CH3N3O2S in P-1, +1% [001] uniaxial strain / rVV10 (remark: doubtful) / orientationally averaged effective hole mass (harmonic average) 4.544 m_0
Fe7Si in I4/mmm / BEEF-vdW / computed bandgap energy 0.00 eV